- Mn3FeNi4 (P2/m): PET-OMat-S (machine-learned potential) average volume per atom 12 Å³/atom
- YCo (Cmcm): SevenNet-0 (machine-learned potential) average volume per atom 20 Å³/atom
- LaAgPb (P63mc): PET-MAD-S 1.6 (machine-learned potential) average volume per atom 28 Å³/atom
- U2PdC2 (I4/mmm): HSE06 (remark: doubtful) average volume per atom 16 Å³/atom
- MgCu5Sn (P4/mmm): PBEsol average volume per atom 15 Å³/atom
- Ba2Rh2Zn (R-3m), biaxially strained by +0.8% in the (10-10) plane: PBEsol average volume per atom 32 Å³/atom
- alpha-Mg2C3, biaxially strained by +1% in the (001) plane: PBEsol average volume per atom 13 Å³/atom
- Mg2Sc6O (Fm-3m): HSE06 average volume per atom 21 Å³/atom